Simulation summary

* beta-silicon carbide, Sb substituting for Si (Sb$_\text{Si}$), defects of charge +1 at 1 × 10²⁰ cm⁻³, no scattering by free electrons or holes: r²SCAN + T-matrix and Boltzmann transport (remark: this method missed its lab check on dopants that give free carriers; the defect's scattering is probably a little low) average phonon-defect relaxation rate 1/τ at 2 THz, force-constant change only 0.011 ns⁻¹, average phonon-defect relaxation rate 1/τ at 3 THz, force-constant change only 0.080 ns⁻¹, average phonon-defect relaxation rate 1/τ at 4 THz, force-constant change only 0.37 ns⁻¹, average phonon-defect relaxation rate 1/τ at 6 THz, force-constant change only 3.7 ns⁻¹, average phonon-defect relaxation rate 1/τ at 8 THz, force-constant change only 29 ns⁻¹, average phonon-defect relaxation rate 1/τ at 12 THz, force-constant change only 18 ns⁻¹
* ZnInGaO4 (R3m), Er on Ga's site, ordered model, neutral, 1e20 defects/cm³: HSE06 (partly with r²SCAN force constants) + T-matrix and Boltzmann transport (remark: the same calculation in r2SCAN missed its lab check; the real, disordered material conducts heat much less well) average phonon-defect relaxation rate 1/τ at 0.5 THz, force-constant change only 0.0030 ns⁻¹, average phonon-defect relaxation rate 1/τ at 1 THz, force-constant change only 0.050 ns⁻¹, average phonon-defect relaxation rate 1/τ at 1.5 THz, force-constant change only 0.31 ns⁻¹, average phonon-defect relaxation rate 1/τ at 2 THz, force-constant change only 1.7 ns⁻¹, average phonon-defect relaxation rate 1/τ at 3 THz, force-constant change only 29 ns⁻¹, average phonon-defect relaxation rate 1/τ at 4 THz, force-constant change only 28 ns⁻¹
* rutile germanium dioxide (P4$_2$/mnm), Sn substituting for Ge (Sn$_\text{Ge}$), neutral point defects, number density 1·10²⁰ cm⁻³: r²SCAN + T-matrix and Boltzmann transport (remark: this method missed its lab check) average phonon-defect relaxation rate 1/τ at 1.5 THz, force-constant change only 0.093 ns⁻¹, average phonon-defect relaxation rate 1/τ at 2 THz, force-constant change only 0.24 ns⁻¹, average phonon-defect relaxation rate 1/τ at 3 THz, force-constant change only 1.2 ns⁻¹, average phonon-defect relaxation rate 1/τ at 4 THz, force-constant change only 10 ns⁻¹, average phonon-defect relaxation rate 1/τ at 6 THz, force-constant change only 27 ns⁻¹, average phonon-defect relaxation rate 1/τ at 8 THz, force-constant change only 34 ns⁻¹
* diamond (carbon), substitutional O atom (O$_\text{C}$), q = +1, 1 unpaired spin, defect density 1e20 cm⁻³, without phonon-carrier scattering: r²SCAN + T-matrix and Boltzmann transport (remark: this method missed its lab check on dopants that give free carriers; leaves out scattering by the defect's spin or reorientation) average phonon-defect relaxation rate 1/τ at 4 THz, force-constant change only 0.18 ns⁻¹, average phonon-defect relaxation rate 1/τ at 6 THz, force-constant change only 1.0 ns⁻¹, average phonon-defect relaxation rate 1/τ at 8 THz, force-constant change only 3.8 ns⁻¹, average phonon-defect relaxation rate 1/τ at 12 THz, force-constant change only 33 ns⁻¹, average phonon-defect relaxation rate 1/τ at 16 THz, force-constant change only 110 ns⁻¹, average phonon-defect relaxation rate 1/τ at 24 THz, force-constant change only 120 ns⁻¹
* wurtzite gallium nitride, interstitial Mg (Mg$_\text{i}$), defects of charge +2 at 1 × 10²⁰ cm⁻³, no scattering by free electrons or holes: PBEsol (partly with r²SCAN force constants) + T-matrix and Boltzmann transport (remark: the same calculation in r2SCAN missed its lab check on dopants that give free carriers; the defect's scattering is probably a little low) average phonon-defect relaxation rate 1/τ at 1 THz, force-constant change only 0.043 ns⁻¹, average phonon-defect relaxation rate 1/τ at 1.5 THz, force-constant change only 0.25 ns⁻¹, average phonon-defect relaxation rate 1/τ at 2 THz, force-constant change only 0.96 ns⁻¹, average phonon-defect relaxation rate 1/τ at 3 THz, force-constant change only 10 ns⁻¹, average phonon-defect relaxation rate 1/τ at 4 THz, force-constant change only 110 ns⁻¹, average phonon-defect relaxation rate 1/τ at 6 THz, force-constant change only 110 ns⁻¹
* zinc-blende Ge$_{0.5}$Si$_{0.5}$ (F$\bar{4}$3m), Pt substituting for Si (Pt$_\text{Si}$), ordered cell, neutral defect density 1e20 cm⁻³: PBEsol (partly with r²SCAN force constants) + T-matrix and Boltzmann transport (remark: the same calculation in r2SCAN missed its lab check; rough, as its electronic state depends on the k-points; the real, disordered material conducts heat much less well; rough, as an atom is too loosely held to be harmonic; the force constants are rough) average phonon-defect relaxation rate 1/τ at 0.5 THz, force-constant change only 47 ns⁻¹, average phonon-defect relaxation rate 1/τ at 1 THz, force-constant change only 30 ns⁻¹, average phonon-defect relaxation rate 1/τ at 1.5 THz, force-constant change only 26 ns⁻¹, average phonon-defect relaxation rate 1/τ at 2 THz, force-constant change only 33 ns⁻¹, average phonon-defect relaxation rate 1/τ at 3 THz, force-constant change only 85 ns⁻¹, average phonon-defect relaxation rate 1/τ at 4 THz, force-constant change only 79 ns⁻¹
* cubic aluminum arsenide, interstitial O (O$_\text{i}$), neutral point defects, number density 1·10²⁰ cm⁻³: PBEsol (partly with r²SCAN force constants) + T-matrix and Boltzmann transport (remark: the same calculation in r2SCAN missed its lab check; from a small supercell, whose images affect the defect strongly; rough, as an atom is too loosely held to be harmonic) average phonon-defect relaxation rate 1/τ at 0.5 THz, force-constant change only 0.50 ns⁻¹, average phonon-defect relaxation rate 1/τ at 1 THz, force-constant change only 0.66 ns⁻¹, average phonon-defect relaxation rate 1/τ at 1.5 THz, force-constant change only 3.5 ns⁻¹, average phonon-defect relaxation rate 1/τ at 2 THz, force-constant change only 36 ns⁻¹, average phonon-defect relaxation rate 1/τ at 3 THz, force-constant change only 40 ns⁻¹, average phonon-defect relaxation rate 1/τ at 4 THz, force-constant change only 42 ns⁻¹
* tetragonal rutile tin dioxide, interstitial Fe (Fe$_\text{i}$), defect charge +3, spin moment 5 μ$_B$, concentration 1·10²⁰ cm⁻³, neglecting scattering by free electrons and holes: r²SCAN + T-matrix and Boltzmann transport (remark: this method missed its lab check on dopants that give free carriers; the defect's scattering is probably a little low; leaves out scattering by the defect's spin or reorientation) average phonon-defect relaxation rate 1/τ at 1.5 THz, force-constant change only 5.5 ns⁻¹, average phonon-defect relaxation rate 1/τ at 2 THz, force-constant change only 24 ns⁻¹, average phonon-defect relaxation rate 1/τ at 3 THz, force-constant change only 130 ns⁻¹, average phonon-defect relaxation rate 1/τ at 4 THz, force-constant change only 140 ns⁻¹, average phonon-defect relaxation rate 1/τ at 6 THz, force-constant change only 150 ns⁻¹, average phonon-defect relaxation rate 1/τ at 8 THz, force-constant change only 170 ns⁻¹
* germanium-I, substitutional Sb atom (Sb$_\text{Ge}$), defects of charge +1 at 1 × 10²⁰ cm⁻³, no scattering by free electrons or holes: HSE06 (partly with r²SCAN force constants) + T-matrix and Boltzmann transport (remark: the same calculation in r2SCAN missed its lab check on dopants that give free carriers) average phonon-defect relaxation rate 1/τ at 0.5 THz, force-constant change only 0.00093 ns⁻¹, average phonon-defect relaxation rate 1/τ at 1 THz, force-constant change only 0.019 ns⁻¹, average phonon-defect relaxation rate 1/τ at 1.5 THz, force-constant change only 0.18 ns⁻¹, average phonon-defect relaxation rate 1/τ at 2 THz, force-constant change only 2.6 ns⁻¹, average phonon-defect relaxation rate 1/τ at 3 THz, force-constant change only 4.4 ns⁻¹, average phonon-defect relaxation rate 1/τ at 4 THz, force-constant change only 1.4 ns⁻¹
* zinc-blende CdTe (F-43m), Zn on Cd's site, neutral, 1e20 defects/cm³: PBEsol (partly with r²SCAN force constants) + T-matrix and Boltzmann transport (remark: the same calculation in r2SCAN missed its lab check; a lower structure may have been missed; this charge state may not be the stable one) average phonon-defect relaxation rate 1/τ at 0.5 THz, force-constant change only 0.092 ns⁻¹, average phonon-defect relaxation rate 1/τ at 1 THz, force-constant change only 7.4 ns⁻¹, average phonon-defect relaxation rate 1/τ at 1.5 THz, force-constant change only 23 ns⁻¹
* zinc-blende boron phosphide, interstitial H (H$_\text{i}$), defects of charge -1 at 1 × 10²⁰ cm⁻³, no scattering by free electrons or holes: PBEsol (partly with r²SCAN force constants) + T-matrix and Boltzmann transport (remark: the same calculation in r2SCAN missed its lab check on dopants that give free carriers; from a small supercell, whose images affect the defect strongly) average phonon-defect relaxation rate 1/τ at 1.5 THz, force-constant change only 0.011 ns⁻¹, average phonon-defect relaxation rate 1/τ at 2 THz, force-constant change only 0.036 ns⁻¹, average phonon-defect relaxation rate 1/τ at 3 THz, force-constant change only 0.22 ns⁻¹, average phonon-defect relaxation rate 1/τ at 4 THz, force-constant change only 1.0 ns⁻¹, average phonon-defect relaxation rate 1/τ at 6 THz, force-constant change only 70 ns⁻¹, average phonon-defect relaxation rate 1/τ at 8 THz, force-constant change only 76 ns⁻¹
* bixbyite indium oxide (Ia$\bar{3}$), La substituting for In (La$_\text{In}$), In site with C2 symmetry, neutral charge state, defect concentration 1 × 10²⁰ cm⁻³: PBEsol (partly with r²SCAN force constants) + T-matrix and Boltzmann transport (remark: the same calculation in r2SCAN missed its lab check) average phonon-defect relaxation rate 1/τ at 0.5 THz, force-constant change only 0.021 ns⁻¹, average phonon-defect relaxation rate 1/τ at 1 THz, force-constant change only 0.35 ns⁻¹, average phonon-defect relaxation rate 1/τ at 1.5 THz, force-constant change only 2.5 ns⁻¹, average phonon-defect relaxation rate 1/τ at 2 THz, force-constant change only 20 ns⁻¹, average phonon-defect relaxation rate 1/τ at 3 THz, force-constant change only 37 ns⁻¹, average phonon-defect relaxation rate 1/τ at 4 THz, force-constant change only 24 ns⁻¹
* wurtzite AlN (P63mc), Cr on Al's site, charge +1, 2 unpaired electrons, no free-carrier scattering, 1e20 defects/cm³: HSE06 (partly with r²SCAN force constants) + T-matrix and Boltzmann transport (remark: the same calculation in r2SCAN missed its lab check on dopants that give free carriers; the defect's scattering is probably a little low; leaves out scattering by the defect's spin or reorientation) average phonon-defect relaxation rate 1/τ at 2 THz, force-constant change only 0.077 ns⁻¹, average phonon-defect relaxation rate 1/τ at 3 THz, force-constant change only 0.38 ns⁻¹, average phonon-defect relaxation rate 1/τ at 4 THz, force-constant change only 1.1 ns⁻¹, average phonon-defect relaxation rate 1/τ at 6 THz, force-constant change only 6.7 ns⁻¹, average phonon-defect relaxation rate 1/τ at 8 THz, force-constant change only 28 ns⁻¹, average phonon-defect relaxation rate 1/τ at 12 THz, force-constant change only 24 ns⁻¹
* alpha-alumina, interstitial Fe (Fe$_\text{i}$), defects of charge +2 at 1 × 10²⁰ cm⁻³, no scattering by free electrons or holes: PBEsol (partly with r²SCAN force constants) + T-matrix and Boltzmann transport (remark: the same calculation in r2SCAN missed its lab check on dopants that give free carriers; the defect's scattering is probably a little low) average phonon-defect relaxation rate 1/τ at 2 THz, force-constant change only 0.94 ns⁻¹, average phonon-defect relaxation rate 1/τ at 3 THz, force-constant change only 4.7 ns⁻¹, average phonon-defect relaxation rate 1/τ at 4 THz, force-constant change only 15 ns⁻¹, average phonon-defect relaxation rate 1/τ at 6 THz, force-constant change only 110 ns⁻¹, average phonon-defect relaxation rate 1/τ at 8 THz, force-constant change only 160 ns⁻¹, average phonon-defect relaxation rate 1/τ at 12 THz, force-constant change only 190 ns⁻¹
* beta-gallium oxide (C2/m), N substituting for O (N$_\text{O}$), threefold-coordinated O site with two tetrahedral Ga neighbors, -1 charge state, free-carrier scattering neglected, defect concentration 1×10²⁰ cm⁻³: HSE06 (partly with r²SCAN force constants) + T-matrix and Boltzmann transport (remark: the same calculation in r2SCAN missed its lab check on dopants that give free carriers; the defect's scattering is probably a little low; the longest shear waves are probably too slow) average phonon-defect relaxation rate 1/τ at 1 THz, force-constant change only 0.049 ns⁻¹
* zinc-blende InP (F-43m), Fe on In's site, neutral, 5 unpaired electrons, 1e20 defects/cm³: r²SCAN + T-matrix and Boltzmann transport (remark: this method missed its lab check; leaves out scattering by the defect's spin or reorientation) average phonon-defect relaxation rate 1/τ at 0.5 THz, force-constant change only 0.011 ns⁻¹, average phonon-defect relaxation rate 1/τ at 1 THz, force-constant change only 0.28 ns⁻¹, average phonon-defect relaxation rate 1/τ at 1.5 THz, force-constant change only 2.5 ns⁻¹, average phonon-defect relaxation rate 1/τ at 2 THz, force-constant change only 20 ns⁻¹, average phonon-defect relaxation rate 1/τ at 3 THz, force-constant change only 6.9 ns⁻¹